formula; system; functional; remark; result
F(ads) on Ru(0001) predosed with O to 11.8 atoms per nm²; surface cell area 1.02 nm²; rev-vdW-DF2; -; "Bader net charge Q_ads -0.57 e; adsorption-induced work function change 0.35 eV; largest harmonic frequency of the adsorbed species 509 cm-1"
MoO(CH3)F3* on Mo(110); -; rev-vdW-DF2; some starts fell apart, so it may be short-lived; "Bader net charge Q_ads -1.85 e; adsorbate-induced work function change, one adsorbate per 1.12 nm² 0.16 eV; largest harmonic frequency of the adsorbed species 3039 cm-1"